DFT results

Task: estimate the LDA on r2SCAN+rVV10 geometries result for a freestanding HfO2 membrane with (010) faces and 6 cation layers, derived from the monoclinic P21/c polymorph (double-sided H2O adsorption, 3 per side per 26 Å² cell) (remark: the same calculation in r2SCAN+rVV10 missed its lab check).
Answer: specific surface energy (mean of both faces, relative to the crystal and free H2O at 0 K) -1.12 J m⁻² and average adsorption energy E_ads per H2O molecule, referenced to the clean slab (negative if favourable) -1.566 eV

Q: What does ωB97M-V/SMD//B3LYP-D4 give for the second transition state for NH3-assisted hydrolysis of the Si–N bond in the silicon nitride cluster model SiF3-N(SiH3)2 in aqueous solution (3 further explicit waters, etchant at 1 mol/L, associative path; at this point: 2 H transfers)?
A: The Wiberg bond index of the Si–N bond to the leaving group is 0.73, the IAO net charge q(Si) of the central atom is 1.97 e and the IAO charge on the leaving N is -1.33 e.

Q: What does rev-vdW-DF2 on r2SCAN+rVV10 geometries give for one Ar atom in GeS2 in non-crystalline form (at the minimum-energy site of one simulation cell, centre 3.01 Å from the closest atom of the guest-free glass, closest contact Ar···S = 3.46 Å) (remark: not checked against measurements; a learned potential made the glass)?
A: The energy of solution from the gas phase (negative if energetically favourable) is -0.05 eV.

Q: What does HSE06 ΔSCF on r2SCAN+rVV10 geometries give for an O atom (in C2H4O; bonded to C, and to Si of the surface) of reacted MeCHO (turned into C2H5O2 (with OH from the slab, on Si)) on SiO2(101) (α-cristobalite, single SiOH: 4.9 nm⁻²) (adsorbed at an areal density of 0.61/nm²) (remark: its lab check passed, but had no case like this; other products may be lower)?
A: The O 1s BE (vs. E_vac of the adsorbate-free surface, one-point calibration to experiment) is 537.86 eV and the O 1s binding energy shift relative to the substrate peak is -0.09 eV.

Q: What does ωB97M-V/C-PCM//B3LYP-D4 give for H3PO4 attack on cluster-modeled low-k organosilicate (Si(CH3)2(OH)-OH) in water with Si-O bond rupture (1 M etchant, +3 explicit H2O, direct reaction, no adduct formed) (remark: this method missed its lab check)?
A: The Gibbs free energy of activation ΔG‡ at 25 °C for the greatest climb from the reactants or any previously reached minimum is 92.9 kJ mol⁻¹ and the common logarithm of the transition-state theory (TST) rate per bond per second in 1 molar etchant at 25 °C is -3.5.

Task: estimate the binary-encounter-Bethe (BEB) theory on Hartree-Fock orbitals with an ωB97M-V threshold result for gaseous Zr(NMe2)4 (name: tetrakis(dimethylamido)zirconium (TDMAZ)) (remark: not checked against measurements; Hartree-Fock's electronic state may differ from DFT's).
Answer: electron-impact total ionization cross section (TICS) at 50 eV 33.7 Å², electron-impact total ionization cross section (TICS) at 70 eV 35.9 Å², electron-impact total ionization cross section (TICS) at 100 eV 35.1 Å², electron-impact total ionization cross section (TICS) at 200 eV 27.9 Å², electron-impact total ionization cross section (TICS) at 500 eV 16.4 Å² and electron-impact total ionization cross section (TICS) at 1000 eV 9.97 Å²

Task: estimate the PBE0-D3(BJ)/SMD//B3LYP-D4 result for the aqueous cleavage of the Si-O bond of Si(OSiH3)2(OH)-OSiH3 (a cluster model of SiO2) by water (helped by acetic acid) (explicit solvation by 3 further H2O, 1 mol dm⁻³ etchant, associative mechanism as an alternative to the lowest route found) (remark: this method missed its lab check).
Answer: Gibbs free energy of activation ΔG‡ at 25 °C for the greatest climb from the reactants or any previously reached minimum 84.1 kJ mol⁻¹

Task: estimate the ωB97M-V/SMD//B3LYP-D4 result for the third transition state in the aqueous cleavage of the Si-Ge bond of SiH(GeH3)2-GeH3 (a cluster model of SiGe) by water (3 further explicit waters, in pure water, associative path; at this point: 2 H transfers).
Answer: IAO net charge q(Si) of the central atom 0.75 e and IAO charge on the leaving Ge -0.10 e

Task: estimate the ωB97M-V//ωB97X-D3(BJ) result for the unimolecular decomposition CF2BrI⁻ → Br + CF2I⁻ in vacuum (remark: not checked against measurements).
Answer: dissociation energy at 0 K 1.61 eV

Task: estimate the HSE06 on r2SCAN geometries result for an O atom (bonded to 2 Ga and 1 Zn at 1.83 to 1.98 Å) (the higher in coupling of 2 such) in a-GaZnO (Ga:Zn = 1:1) (quenched, defect-free, sample ID 1) (remark: such values missed their lab check; a learned potential made the glass).
Answer: ¹⁷O quadrupolar coupling constant C_Q 5.95 MHz

Q: What does DFT-PBEsol give for substitutional silver on the gallium site (AgGa) in GaAs (gallium monoarsenide) (defect charge of -2)?
A: The isotropic on-site force constant of Ag is 6.7 eV/Å².

Q: What does r2SCAN-D4//ωB97X-D3(BJ) give for the electron-induced dipolar dissociation of gaseous SnHCl into H⁻ and SnCl⁺ (remark: not checked against measurements)?
A: The 0 K thermochemical limit for the reaction is 9.02 eV.

Task: estimate the transition-state theory on HSE06-D3(BJ)//r2SCAN+rVV10 result for the reaction O-[C6H15Si]* + MoCl5 → O-MoCl4* + [C6H15Si]Cl at a full inhibitor layer of butyl(dimethylamino)dimethylsilane (bound by SiMe2(nBu)(NMe2) + H* → SiC6H15* + C2H7N; 2.7 per nm²) on a-Al2O3 (7.2 OH/nm²) (1.11 nm² supercell, gas pressure 10 Pa) (remark: not checked against measurements; an unconfirmed saddle; one patch of a glass that a learned potential made; the slab has a lower form; with estimated vibrations).
Answer: E_a(from adsorbed state, 400 °C) in the Arrhenius rate law 1.74 eV, log10(k/s⁻¹) from the adsorbed state at 400 °C -2.7, lg(k_rev/s⁻¹), T = 400 °C 2.3 and log10 of the reaction probability per surface collision at 400 °C -15.0

Task: estimate the LAK on r2SCAN geometries result for a Zn atom (bonded to 4 O; 3.39 Å from the defect) at interstitial H (charge +1; as a hydroxyl; nearest metals Zn at 2.4 Å, Zn at 2.4 Å, Ga at 2.7 Å, In at 2.9 Å and Zn at 3.4 Å) in amorphous InGaZnO4 of low density (4.75 g/cm³) (remark: such values missed their lab check; a learned potential made the glass; the sign means little, as η is near 1).
Answer: electric quadrupole interaction constant C_Q(⁶⁷Zn) 34.1 MHz

Task: estimate the r2SCAN+rVV10 on rescaled rev-vdW-DF2 geometries result for N substituting for one Ni atom at a depth of 3.8 Å in Si-terminated NiSi2(111) (optimized geometry has N off its nominal site) (remark: the same calculation in rev-vdW-DF2 missed its lab check on pure metals; a whole plane shifted sideways, so it may depend on the slab's size).
Answer: reaction energy for substituting N for Ni, consuming NH3(g) and releasing 3/2 H2(g) and ferromagnetic Ni(s) 3.64 eV

Task: estimate the RPBE//rev-vdW-DF2 result for the fragmentation of adsorbed Co(PF3)4 into Co(PF3)3 and PF3 adspecies on Si-terminated CoSi2(111) (remark: the surface itself rearranges; the saddle is mainly another motion than the bond's breaking).
Answer: reaction barrier measured from the adsorbed reactant 1.01 eV

Task: estimate the r2SCAN+rVV10 result for the etch step *WO2Cl + *Cl → WO2Cl2(g) (the W is an adatom, and takes Cl from the terrace) on W(110) with 3.5 Cl per nm² on its terrace (1.13 nm² cell).
Answer: q_TS(Cl) of the reacting atom (Bader) -0.61 e

Q: What does ωB97M-V//ωB97X-D3(BJ) give for the gas-phase dissociative electron attachment e⁻ + SnMe2(vinyl) → SnMe2 + C2H3⁻ (remark: not checked against measurements)?
A: The 0 K thermochemical limit for the reaction is 1.31 eV.

Task: estimate the DFT-HSE06 result for a carbon–hydrogen defect pair (C_i–H_i) in Si (elemental silicon) (overall spin moment 0 μB when the defect charge is +1, 1 μB when it is 0) (remark: such energies were too low in their lab check).
Answer: vertical emission energy for radiative capture of an electron by the defect in charge state +1 0.47 eV, E_opt (vertical), electron photoionization to the conduction band from charge 0 0.75 eV, E_em for hole capture at q = 0 (vertical, if radiative) 0.39 eV and Franck-Condon photoionization energy for hole release from charge +1 0.67 eV

Q: What does scalar-relativistic r2SCAN give for an isolated pair of neutral Cr and Re atoms (lowest electronic state found, spin-unrestricted) (remark: spin-contaminated, so the true ground state's may differ)?
A: The excess of α over β electrons at an interatomic distance of 1.8 Å is 1 and the excess of α over β electrons at an interatomic distance of 2 Å is 1.

Task: estimate the DFT (LDA) result for perovskite SrTiO3:Zr (1 Zr_Ti per 4 f.u.) ((111) film clamped to the lattice of SrRuO3, space group P1, pseudocubic axes a ≤ b ≤ c, single domain at 0 K and fixed strain) (remark: the same calculation in r2SCAN+rVV10 missed its lab check; for one orientation of the dopants; the cell is polar, so this may be a frozen ferroelectric's response; omits the quantum motion that keeps real SrTiO3 non-polar).
Answer: relative permittivity normal to the film between −1 and +1 MV/cm 136, electric-field-induced polarisation at 1 MV/cm along the stiffer of the two film-normal directions 11.26 μC cm⁻² and out-of-plane energy storage density at 1 MV/cm (stiffer polarity) 4.91 J/cm³

Task: estimate the harmonic transition-state theory on rev-vdW-DF2 result for the elementary step H2O(ads) + Cl(ads) → HCl(ads) + OH(ads) on the Si-terminated (10-12) surface of TaSi2 (remark: this method missed its lab check on barriers).
Answer: log10 of the forward rate constant in s⁻¹ at 200 °C, per site at unit coverages 7.8, log10 of the forward rate constant in s⁻¹ at 300 °C, per site at unit coverages 8.6, log10 of the forward rate constant in s⁻¹ at 400 °C, per site at unit coverages 9.1 and log10 of the reverse reaction rate per site in s⁻¹ at unit coverages and 300 °C 10.9

Q: What does r2SCAN+rVV10 give for a T-phase (P42/nmc) Hf0.5Zr0.5O2 (112) film with 8 layers of metal ions and vacuum on both sides (Miller indices referred to a 3.6 × 3.6 × 5.2 Å cell, alternating Hf and Zr planes, 3 O adsorbed as peroxide per 37 Å² cell on each surface) (remark: not checked against measurements; it may have no barrier to the lower form; only metastable)?
A: The effective coordination number (ECN) in cation layer 7, counting from the face with higher E_vac is 6.5 and the effective coordination number (ECN) in cation layer 8, counting from the face with higher E_vac is 6.9.

Q: What does optB88-vdW//r2SCAN+rVV10 give for the reaction [C4H9S]* + Mo(PhEt)2 → [C4H9S]Mo(PhEt)* + PhEt (Mo(PhEt)2 = bis(ethylbenzene)molybdenum) at a full inhibitor layer of butanethiol (bound by BuSH → C4H9S* + ½ H2; 5.6 per nm²) on bare TiN(100) (1.78 nm² cell) (remark: not checked against measurements; a structure isn't fully relaxed; from a constrained structure, not a true saddle; its electronic state is in doubt; the reference layer relaxed to a lower form)?
A: The E_TS relative to the separated reactants is 5.49 eV.